Simulation summary

D022 Al3Ti(112) / 4 atomic planes of hcp Ru(0001) / D022 Al3Ti(112) junction, listed from the bottom up, matched at 3:13:3 surface cells, strained by up to 2.6%, each crystal's close-packed rows turned from the last one's by 19° then 19°, the two leads twinned / DFT-PBEsol (remark: the same calculation in r2SCAN missed its lab check; an idealized interface) / adhesion work at the Ru/top Al$_3$Ti interface: 4.30 J m-2
monoclinic HfO2 (space group P21/c), N on O's site next to Si on Hf's site, in its lowest form at each charge / DFT-r2SCAN (remark: not checked against measurements) / min eig(P$_{ij}$), elastic dipole tensor, q = -1, E$_F$ − E$_{VBM}$ = 0 (positive for expansion): -3.7 eV / intermediate principal value of the force dipole tensor (elastic dipole, positive for dilation of the crystal) in the -1 charge state, E$_F$ at the valence band top: 2.7 eV / highest elastic dipole principal value for the defect with charge -1, Fermi level at the top of the valence band (expansion positive): 9.8 eV
amorphous InGaZnO$_4$ cooled from the melt at 270 K/ps, interstitial H (charge 0; with a neutral H atom or a hole on O) / HSE06 on r2SCAN geometries (remark: not checked against measurements; a learned potential made the glass; such forms are almost never the stable ones; some sites aren't minima in HSE06; most sites ionize in HSE06) / square root of the second central moment of the full In, Ga and H EPR hyperfine pattern (mean over 8 sites): 23.1 mT / total In, Ga and H hyperfine broadening of the ESR signal (1σ), lowest of 8 sites: 11.8 mT / total In, Ga and H hyperfine broadening of the ESR signal (1σ), highest of 8 sites: 42.8 mT / SD (1σ) of the rms width of the whole EPR hyperfine pattern (In, Ga and H nuclei, 8 sites): 10.3 mT
Sr-site-substituted SrHfO$_3$ in the perovskite structure (4 Ba per 8 f.u.), one quasi-random cell, stress-free, space group Pmm2, pseudocubic axes a ≤ b ≤ c / r2SCAN+rVV10 (remark: not checked against measurements) / unit cell parameter a: 4.117 Å / cell parameter along the b axis: 4.117 Å / lattice parameter c: 4.138 Å / formula unit volume V$_{fu}$: 70.14 Å^3 / average bond angle at anions shared by neighboring octahedra: 165.7 °